Simulation summary

Ru₄Co₃ (space group R3), 10 GPa by DFT-PBEsol → D(E) averaged from about 0.2 eV below to about 0.2 eV above EF 1.288 states/eV per atom
SnPbSi₁₄ (space group P4̄2m) by GFN1-xTB (tight binding) → atomic volume 23 Å³ per atom
InGaAsSb (space group Pmm2), ε_biax = +1.5% in the (001) plane by PET-OMAD-S (machine-learned potential) (remark: without LO-TO splitting) → top zone-centre optical mode 214 cm-1
Zn2SeS (space group P-4m2) by DFT-HSE06 → computed lowest direct band-gap energy E_dir 2.491 eV